First-principles data

With DFT-LDA, we obtain for orthorhombic AlGaN<sub>2</sub> [No. 51] (cell parameters taken from AlInN<sub>2</sub>) a calculated band gap of 0.6 eV.
With PET-OMAD-S (machine-learned potential), we obtain for monoclinic Ga<sub>3</sub>InO<sub>6</sub> [No. 8] a volume of 12 Å³/atom.
Calculations on orthorhombic Al<sub>2</sub>Co [No. 65] (P = 10 GPa) with DFT-LDA yield a volume of 12 Å³/atom.
With DFT (PBEsol), we obtain for Ge2V2Te5 [P-3m1] (P-3m1 order with 43% unlike pairs) (remark: doubtful) a density of states within about 0.4 eV of the Fermi level of 0.672 states/eV per atom and a spin polarisation near the Fermi level of 85.68 %.
With MACE-MPA-0 (machine-learned potential), we obtain for TaZrTi2Si4 [Pm] a bulk modulus of 155 GPa.
With RPBE, we obtain for tetragonal S<sub>4</sub>TiZr [No. 115] a calculated smallest direct gap of 0.388 eV.
With DFT (PBEsol), we obtain for Sr2ZrSnO6 [Fm-3m] (remark: doubtful) a hole mass (harmonic mean over directions) of 1.185 m_e.
With r2SCAN meta-GGA, we obtain for CrWN2 [P63/mmc] (remark: doubtful) a density of states within about 0.2 eV of the Fermi level of 0.548 states/eV per atom.
Calculations on Sr2RuNbO6 [I4/m] (-1.5% biaxial strain in the (001) plane, other dimensions held) with DFT (PBE) yield a magnetic moment of 0.1 μB/atom.
With CHGNet 0.3.0+D3(BJ) (machine-learned potential), we obtain for rhombohedral AlAs<sub>4</sub>In<sub>3</sub> [No. 160] (-1.5% (0001) biaxial strain) an energy relative to the unstrained cell of 1.063 meV/atom and a mean in-plane stress, positive in tension of -0.442 GPa.
Calculations on ScPb2TaO6 [Pmm2] (Pmm2 order with 67% unlike pairs) with r2SCAN meta-GGA (remark: doubtful: it includes the strain energy of another functional's geometry) yield an energy relative to the Amm2 order of -0.203 meV/atom.
Calculations on tetragonal Al<sub>2</sub>NbPt [No. 119] with DFT (PBEsol) yield a formation energy of -0.5 eV/atom.
With AM05, we obtain for orthorhombic InNbO<sub>6</sub>Sn<sub>2</sub> [No. 38] an electron effective mass of 0.77 m_e.
With SevenNet-l3i5 (machine-learned potential), we obtain for C1b MnPtSb (remark: without LO-TO splitting) a highest zone-center phonon of 168 cm-1.
Calculations on trigonal ordered CdS0.25Se0.25Te0.5 [#156] (30% unlike-species pairs, P3m1 ordering) with Stillinger-Weber (force field) yield an elastic constant C44 of 23.81 GPa, a highest zone-centre vibration of the computed cell of 342.4 cm⁻¹, an energy relative to the P3m1 order with 20% unlike pairs of -0.019 meV/atom, a Poisson's ratio (Hill average) of 0.277, a longitudinal speed of sound in a polycrystal of 3.803 km/s and a transverse speed of sound in a polycrystal of 2.111 km/s.
With DFT-LDA, we obtain for orthorhombic B<sub>2</sub>NbW [No. 38] a formation energy of -0.6 eV/atom.
With DFT (PBEsol), we obtain for CoCuAl [P3m1] (remark: without LO-TO splitting) a highest zone-center phonon of 338 cm-1.
With DFT (PBE), we obtain for hexagonal C<sub>3</sub>Nb<sub>2</sub>Ta [No. 187] (+2.4% (0001) biaxial strain) a density of states within about 0.4 eV of the Fermi level of 0.439 states/eV per atom.
Calculations on WBC [P-6m2] with DFT (PBEsol) yield a calculated band gap of 0.0 eV.
Calculations on orthorhombic Nb<sub>3</sub>Si<sub>4</sub>Zr [No. 25] with DFT (PBEsol) yield a density of states within about 0.2 eV of the Fermi level of 0.485 states/eV per atom.
Calculations on trigonal C<sub>5</sub>HfSi<sub>4</sub> [No. 156] with DFT (PBE) yield a hole mass (harmonic mean over directions) of 0.723 m_e.
Calculations on hexagonal CuNi<sub>3</sub>Sn<sub>2</sub> [No. 187] with DFT-LDA yield a density of states within about 0.2 eV of the Fermi level of 0.435 states/eV per atom.
Calculations on Rb2PdC2 [P-3m1] with DFT (PBEsol) (remark: doubtful) yield a hole mass (harmonic mean over directions) of 0.667 m_e.
With DFT (PBE), we obtain for orthorhombic AlAs<sub>4</sub>Ga<sub>3</sub> [No. 25] (+2% (100) biaxial strain) a lowest optical phonon at the zone centre (negative if imaginary) of 72.45 cm⁻¹.
When unstrained CrSb (hexagonal, P63/mmc) is measured, the ordered moment is 2.7 μB (for Cr, neutron diffraction). Calculations on NiAs-type CrSb (+2% uniaxial deformation along [11-20], cell otherwise fixed) with PBE+rVV10L yield a density of states within about 0.2 eV of the Fermi level of 0.562 states/eV per atom, a mean Fermi velocity of 4.594 10⁵ m/s, a spin polarisation near the Fermi level of 34.62 % and a largest spin moment on one atom of 2.903 μB.
Calculations on W3MoO12 [P4/mmm] with SevenNet-0 (machine-learned potential) yield a bulk modulus of 217 GPa.
With rSCAN, we obtain for NbRu2Al [Fm-3m] a calculated band gap of 0.0 eV.
Calculations on orthorhombic C<sub>3</sub>N<sub>4</sub>Nb<sub>5</sub>V<sub>2</sub> [No. 44] with DFT (PBEsol) yield a density of states within about 0.4 eV of the Fermi level of 0.542 states/eV per atom.
Calculations on tetragonal KMgP [No. 129] with r2SCAN meta-GGA (remark: without LO-TO splitting) yield a highest zone-center phonon of 347 cm-1.
Experimentally, CSi (4H, P63mc) at ambient pressure has a band gap of 3.23 eV (approximate). With PBE0@PBE, we obtain for 4H-CSi (P = 15 GPa) a calculated band gap of 3.9 eV.
With PET-MAD-S 1.6 (machine-learned potential), we obtain for monoclinic NbS<sub>8</sub>Ta<sub>2</sub>W [No. 10] a shear modulus (Hill average) of 66.58 GPa, a Young's modulus (Hill average) of 155.2 GPa, a Poisson's ratio (Hill average) of 0.165, a longitudinal speed of sound in a polycrystal of 5.050 km/s, a transverse speed of sound in a polycrystal of 3.198 km/s and an elastic Debye temperature of 392.3 K.
With DFT (PBE), we obtain for fluorite-type CoSi<sub>2</sub> [No. 225] (+3% uniaxial deformation along [111], cell otherwise fixed) a lowest optical phonon at the zone centre (negative if imaginary) of 293.6 cm⁻¹.